Computed values

Calculations on Ta2PtSe7 (No. 12) with r2SCAN yield a net spin moment of 0.00 Bohr magnetons per atom.
With r2SCAN+rVV10, we obtain for rubidium tetrachloroaurate(III) (No. 15) a net spin moment of 0.00 Bohr magnetons per atom.
With r2SCAN+rVV10, we obtain for ε-iron(III) oxyhydroxide (No. 31) a crystallographic density D_x of 4.51 g cm⁻³, a formation energy ΔE_cp relative to the most competing phases of 1 meV/atom and an atomization energy per atom of 4.72 eV per atom. As measured, FeO(OH) (goethite (α), Pnma) has a density of 4.28 g/cm³.
With r2SCAN, we obtain for VS (P63/mmc) an enthalpy of formation of -1.32 eV per atom. In experiments on it, the formation enthalpy is -188 kJ/mol (B8, 298 K).
Calculations on WTeO6 (No. 148) with r2SCAN+D4 yield a net spin moment of 0.00 Bohr magnetons per atom.
Calculations on Ni2Ti4As3 (No. 38) with r2SCAN yield a cell volume per atom of 14.4 Å³/atom.
With r2SCAN+rVV10, we obtain for sodium yttrium oxide (No. 156) a crystallographic density D_x of 4.36 g cm⁻³, a formation energy ΔE_cp relative to the most competing phases of 28 meV/atom and an atomization energy per atom of 5.86 eV per atom.
Calculations on CuAu-ordered copper aluminium disulphide with r2SCAN yield an enthalpy of formation of -0.96 eV per atom.
Calculations on NiCuBr4 (No. 4) with r2SCAN+U+rVV10 yield a crystallographic density D_x of 5.11 g cm⁻³.
Calculations on Ca9Ag4Si5 (P4/mmm) with r2SCAN yield a crystallographic density D_x of 3.09 g cm⁻³, a formation energy ΔE_cp relative to the most competing phases of 164 meV/atom, an atomization energy per atom of 3.29 eV per atom and a density of states at the Fermi level of 0.37 per eV per atom.
Calculations on NiRb2Br5 (No. 123) with r2SCAN+rVV10 yield a cell volume per atom of 32.6 Å³/atom.
With PBE, we obtain for BiBa2O (No. 140) a formation energy ΔE_cp relative to the most competing phases of -69 meV/atom.
With PBE, we obtain for Co6LiSi4P2 (No. 191) a crystallographic density D_x of 5.90 g cm⁻³, an atomization energy per atom of 4.89 eV per atom and a density of states at the Fermi level of 0.22 per eV per atom.
Calculations on Zr4NbGa3 (I4/mcm) with PBE yield a cell volume per atom of 19.4 Å³/atom.
Calculations on ZrGeO4 (I41/a) with HSE06 yield a computed E_gap of 5.81 eV.
With r2SCAN+U, we obtain for CrCsF3 (No. 127) a cell volume per atom of 16.9 Å³/atom.